Simulation summary

formula & system & functional & remark & result \\
\hline
stepwise complex formation reaction [GaF(H2O)5]²⁺ + F⁻ ⇌ [GaF2(H2O)4]⁺ + H2O in aqueous medium & - & LC-ωPBE-D3(BJ)/SMD//B3LYP-D4 with no outer waters & the same calculation in ωB97M-V/SMD missed its lab check; the method's mean absolute error on like measurements is 8.8 log units & log10 of the stability constant at 25 °C 21.9 \\
aqueous equilibrium [GaCl4]⁻ + Cl⁻ ⇌ [GaCl5]²⁻ & - & r2SCAN-D4/SMD//B3LYP-D4 with 12 explicit outer waters & the same calculation in ωB97M-V/SMD missed its lab check; the method's mean absolute error on like measurements is 1.9 log units; a species often fell apart among outer waters & log10 of the stability constant at 25 °C -6.2 \\
ligand substitution [Zn(H2O)6]²⁺ + C4H4O5²⁻ ⇄ [Zn(C4H4O5)(H2O)5]⁰ + H2O in aqueous medium & ligand, in any protonation state: L-malate & r2SCAN-D4/SMD//B3LYP-D4 with no outer waters & the same calculation in ωB97M-V/SMD missed its lab check; the method's mean absolute error on like measurements is 8.8 log units & log10 of the stability constant at 25 °C 12.3 \\
reaction [In(H2O)6]³⁺ + N2H4 ⇌ [In(N2H5)(OH)(H2O)4]³⁺ + H2O in aqueous solution & ligand, in any protonation state: hydrazine & LC-ωPBE-D3(BJ)/SMD//B3LYP-D4 with no outer waters & the same calculation in ωB97M-V/SMD missed its lab check; the method's mean absolute error on like measurements is 8.8 log units & log10 of the stability constant at 25 °C 6.1 \\
reaction [In(C2H3N3)(H2O)5]³⁺ + C2H3N3 ⇌ [In(C2H3N3)2(H2O)4]³⁺ + H2O in aqueous solution & ligand, in any protonation state: 1,2,4-triazole & r2SCAN-D4/SMD//B3LYP-D4 with 12 explicit outer waters & the same calculation in ωB97M-V/SMD missed its lab check; the method's mean absolute error on like measurements is 1.9 log units; a structure keeps a stray imaginary mode & log10 of the stability constant at 25 °C 0.8 \\
reaction [Ga(H2O)6]³⁺ + C2H3N4⁻ ⇌ [Ga(C2H4N4)(OH)(H2O)4]²⁺ + H2O in aqueous solution & ligand, in any protonation state: 3-amino-1,2,4-triazole & PBE0-D3(BJ)/SMD//B3LYP-D4 with no outer waters & the same calculation in ωB97M-V/SMD missed its lab check; the method's mean absolute error on like measurements is 8.8 log units & log10 of the stability constant at 25 °C 25.9 \\
complexation equilibrium [Co(H2O)6]²⁺ + C2O4²⁻ ⇌ [Co(C2O4)(H2O)4] + 2 H2O in water & ligand, in any protonation state: oxalate & ωB97M-V/SMD//B3LYP-D4 with no outer waters & this method missed its lab check; the method's mean absolute error on like measurements is 8.1 log units & log10 of the stability constant at 25 °C 14.5; standard Gibbs free energy change for the reaction at 25 °C -82.6 kJ mol⁻¹ \\
reaction [PbF(H2O)3]⁺ + F⁻ ⇌ [PbF2(H2O)] + 2 H2O in aqueous solution & - & ωB97M-V/C-PCM//B3LYP-D4 with no outer waters & the same calculation in ωB97M-V/SMD missed its lab check & log10 of the stability constant at 25 °C 16.0 \\
[Zn(NO3)(H2O)5]⁺(aq) + NO3⁻(aq) ⇌ [Zn(NO3)2(H2O)4](aq) + H2O & ligand, in any protonation state: nitrate & r2SCAN-D4/SMD//B3LYP-D4 with no outer waters & the same calculation in ωB97M-V/SMD missed its lab check; the method's mean absolute error on like measurements is 8.8 log units & log10 of the stability constant at 25 °C 1.6 \\
the aqueous equilibrium [SbCl4(H2O)]⁻ + Cl⁻ ⇌ [SbCl5]²⁻ + H2O & - & ωB97M-V/SMD//B3LYP-D4 with 12 explicit outer waters & this method missed its lab check; the method's mean absolute error on like measurements is 1.8 log units & log10 of the stability constant at 25 °C -2.5; standard Gibbs free energy change for the reaction at 25 °C 14.6 kJ mol⁻¹ \\
the aqueous equilibrium [Bi(HO2)2(H2O)4]⁺ + HO2⁻ ⇌ [Bi(HO2)2(H2O2)(OH)(H2O)] + 2 H2O & ligand, in any protonation state: peroxide & ωB97M-V/SMD//B3LYP-D4 with 12 explicit outer waters & this method missed its lab check; the method's mean absolute error on like measurements is 1.8 log units & log10 of the stability constant at 25 °C 7.7; standard Gibbs free energy change for the reaction at 25 °C -44.1 kJ mol⁻¹ \\
[Cu(H2O)6]²⁺ + C3H6NO2⁻ = [Cu(C3H6NO2)(H2O)4]⁺ + 2 H2O (aqueous) & ligand, in any protonation state: β-alaninate & r2SCAN-D4/SMD//B3LYP-D4 with no outer waters & the same calculation in ωB97M-V/SMD missed its lab check; the method's mean absolute error on like measurements is 8.8 log units & log10 of the stability constant at 25 °C 20.7 \\
aqueous equilibrium [Ru(H2O)6]³⁺ + C6H6NO6³⁻ ⇌ [Ru(C6H6NO6)(H2O)2] + 4 H2O & ligand, in any protonation state: nitrilotriacetate & PBE0-D3(BJ)/SMD//B3LYP-D4 with no outer waters & the same calculation in ωB97M-V/SMD missed its lab check; the method's mean absolute error on like measurements is 8.8 log units & log10 of the stability constant at 25 °C 58.0 \\
aqueous complexation reaction [In(H2O)6]³⁺ + C4H4O4²⁻ = [In(C4H4O4)(H2O)5]⁺ + H2O & ligand, in any protonation state: succinate & PBE0-D3(BJ)/SMD//B3LYP-D4 with 12 explicit outer waters & the same calculation in ωB97M-V/SMD missed its lab check; the method's mean absolute error on like measurements is 2.2 log units & log10 of the stability constant at 25 °C 10.1 \\
aqueous ligand exchange [In(H2O)6]³⁺ + C2O4²⁻ → [In(C2O4)(H2O)4]⁺ + 2 H2O & ligand, in any protonation state: oxalate & ωB97M-V/SMD//B3LYP-D4 with 12 explicit outer waters & this method missed its lab check; the method's mean absolute error on like measurements is 1.8 log units & log10 of the stability constant at 25 °C 10.5; standard Gibbs free energy change for the reaction at 25 °C -59.8 kJ mol⁻¹ \\
aqueous ligand exchange [In(H2O)6]³⁺ + C2H2O2S²⁻ → [In(C2H2O2S)(H2O)4]⁺ + 2 H2O & ligand, in any protonation state: thioglycolate & ωB97M-V/C-PCM//B3LYP-D4 with no outer waters & the same calculation in ωB97M-V/SMD missed its lab check & log10 of the stability constant at 25 °C 46.4 \\